Calculated properties

formula, space group, case, theory, remark, result
reaction Si2H6* → SiH3SiH2* + H* on Si-terminated MnP-type RhSi(011) (axes b < a < c) precovered with 4.4 PF3 per nm², -, 1.58 nm² cell, r²SCAN+rVV10//rev-vdW-DF2, not checked against measurements; an adsorbed state may be short-lived, ΔE of reaction with adsorbates at infinite separation -0.68 eV
gas-phase dissociative electron attachment e⁻ + Ru(allyl)Br(CO) → Ru(allyl)(CO)⁻ + Br, -, -, CCSD(T)//ωB97X-D3(BJ), not checked against measurements; some of this molecule's thresholds have a large triples correction; a ground state's spin is unsure, thermochemical reaction threshold ΔE(0 K) 2.34 eV
Si–N bond cleavage in water of the SiON model cluster Si(OSiH₃)₂(NH₂)–NHSiH₃ by two equivalents of HF, -, "3 further explicit waters, etchant at 1 mol/L, its parts already together, associative path", ωB97M-V/SMD//B3LYP-D4, "this method missed its lab check; probably overstates the barrier, as another protonated group would leave first; rough, as its top isn't a saddle; ωB97M-V's Si-N barriers are far below those from measured etch rates", contribution of the gas-phase electronic energy to Δ‡G at T = 25 °C 47.6 kJ/mol; continuum solvation component of the Gibbs free energy barrier at 25 °C -19.2 kJ/mol; ΔZPE term of the free-energy barrier ΔG‡ at 25 °C -1.0 kJ/mol; finite-temperature enthalpy correction to the Gibbs free energy barrier (without ZPVE) at 25 °C -0.5 kJ/mol; activation entropy term −TΔS‡ at 25 °C -2.9 kJ/mol
aluminum nitride, -, "B_{Al}–Hᵢ complex, charge 0, spin 1/2, about Cs symmetry, nucleus: Al with 4 N at 1.87 to 1.93 Å, 3.1 Å from the atom with the most spin, mean of 2 alike", PBEsol on HSE06 geometries, this charge is never the stable one; the isotropic part lacks core polarization, ²⁷Al isotropic hyperfine coupling constant 16.4 MHz; ²⁷Al dipolar hyperfine coupling b (A∥ = a_iso + 2b) 1.08 MHz
gaseous Sb(OH), -, name: hydroxoantimony, binary-encounter-Bethe (BEB) theory on Hartree-Fock orbitals with an ωB97M-V threshold, this method missed its lab check, total electron ionization (EI) cross-section maximum 6.39 Å²
bare Mo(110), -, "band of the antisymmetric C-H stretch of CH3 bonded to In (2 modes per cell) at the reacting site after the step InMe3 → InMe2* + Me*, 1.1 nm² cell", r²SCAN+rVV10, the product may have lower forms, "bond length averaged over the stretching bonds 1.091 Å; interatomic force constant along the bond axis, from the Cartesian Hessian 31.0 eV/Å²"
reaction SiH2C(CH3)(NCH3)2* → Me-amd* + SiH2* on Ni/Si-terminated NiSi(010) (axes b < a < c), -, "Me-amd: N,N'-dimethylacetamidinate", harmonic transition-state theory on optB88-vdW//rev-vdW-DF2, the same calculation in rev-vdW-DF2 missed its lab check on barriers, "decadic logarithm of the forward rate coefficient in s⁻¹ at 200 °C 9.6; decadic logarithm of the forward rate coefficient in s⁻¹ at 300 °C 10.2; decadic logarithm of the forward rate coefficient in s⁻¹ at 400 °C 10.7; log10 of the site-normalized backward rate constant in s⁻¹ at unit coverages, 300 °C 1.8"
amorphous In-Ga-Zn-O (In:Ga:Zn = 1:2:1), -, "11 non-hydroxyl O atoms (those within 4 Å of the defect) at interstitial H (charge -1; as a hydroxyl; nearest metals In at 2.5 Å, Zn at 2.6 Å, In at 2.7 Å, In at 2.7 Å and Zn at 2.8 Å)", r2SCAN, "not checked against measurements; a learned potential made the glass; it may ionize in a larger cell; metals trap two of the electrons, and in HSE06 such forms are almost never as stable as charge +1; includes a lasting rearrangement of the glass; without the cell's charged background, about 0.2 eV higher per unit of positive charge", mean initial-state ΔEB(O 1s) relative to the same atoms with no defect 0.00 eV
magnesium oxide, -, "Li_{Mg}–Li_{Mg} complex, charge -1, spin 1/2, about C2v symmetry, nucleus: Mg with 6 O at 2.06 to 2.14 Å, 4.78 Å from the atom with the most spin, mean of 2 alike", HSE06, "HSE06, which gave the structure, may spread the hole too far", ²⁵Mg nuclear quadrupole coupling constant -1.61 MHz; asymmetry parameter η 0.13; N↑ − N↓ in the atom's Voronoi cell 0.000 electrons
reaction Ti(N(CH3)2)3(Cp)* → Ti(N(CH3)2)3* + (Cp)* on Si-terminated C54-TiSi2(111) precovered with 17.6 Ti per nm², -, 1.82 nm² cell, RPBE//rev-vdW-DF2, the program warned about an electronic state; it binds differently on the clean surface, "transition-state destabilisation relative to the clean surface, both energies referenced to the gas (positive = less stable) -2.75 eV"
adsorbate-free Pt(111), -, "surface Pt atom (bonded to H and 9 Pt; level with the adsorbate-free surface's top heavy atom; one of 5 alike) beside reacted SiH4 (split into SiH (on Pt) and 3 × H (on Pt)), coverage 0.94 per nm²", r²SCAN on r²SCAN+rVV10 geometries, other products may be lower, "net Bader charge of the platinum atom in the ground state -0.02 e; Q_Bader of Pt (final state, incl. core-hole charge) 0.04 e; range of initial-state Pt 4f7/2 core-level shifts among like atoms (max − min) 0.10 eV"
beta-gallium oxide, C2/m, "Be_{Ga}–Cl_{O} complex, charge +2, at a 4-fold site of Ga and a 3-fold site of O, C1 symmetry, local vibrational mode: the 2nd highest of 2", RPBE at r²SCAN's lattice, "its lab check passed, but had no case like this; the ground state's spin is unsure; may lie within the host's longitudinal optical band", ω_harm 864 cm^-1
bare Rh(111) substrate, -, "ordered monolayer of the carboxylic acid C7H5F9O2 (R-COOH → RCOO* + ½ H2, R = 1H,1H,2H,2H-perfluorohexyl), 2.3 molecules per nm², 1 per cell", optB88-vdW on rev-vdW-DF2 geometries, not checked against measurements, "per-molecule reaction energy ΔEr (from the uncoated surface and gaseous reactant, ΔEr < 0 favorable) -1.50 eV"
metal-ferroelectric-metal stack of (001)-oriented Pca2_1 Hf₀.₅Zr₀.₅O₂ and Si-terminated CoSi₂(001) at zero bias, -, "8 cation planes thick, ordered alloy, fluorite-type CoSi2 strained to fit the film, abrupt single-domain model, polarization counted from cubic fluorite, with 1/2 N added for each outermost cation at its top interface, polarized away from the top interface", PBEsol with a finer k-mesh on r²SCAN+rVV10 geometries, not checked against measurements; the electrode is strained by up to 5.1%; includes any change in the interface's reconstruction, "ΔE vs. the stoichiometric interface (ref. N₂, 0 K, uncorrected) -1.64 eV per N added"
Mo3Al, Pm-3n, "Cu migration by the vacancy mechanism, on Mo's site, paired with a vacancy of Mo", RPBE on r²SCAN geometries, the same calculation in r2SCAN missed its lab check; an upper bound, activation energy of diffusion at a fixed vacancy concentration 2.26 eV
"SiO₂(101) (α-cristobalite, single SiOH: 4.9 nm⁻²)", -, "I atom (in HIOSb; bonded to Sb; accepting an H bond from O) of the adsorbed product of the step O-SbI2* + H2O → O-SbI(OH)* + HI (earlier: SbI3 binds at O-H and loses I as HI), coverage 0.61 per nm²", HSE06 ΔSCF on r²SCAN+rVV10 geometries, "its lab check passed, but had no case like this; the product may have lower forms; less sure, as electrons probably drifted into a level that the hole pulls down", "I 3d5/2 BE (vs. E_vac of the adsorbate-free surface, one-point calibration to experiment) 626.12 eV"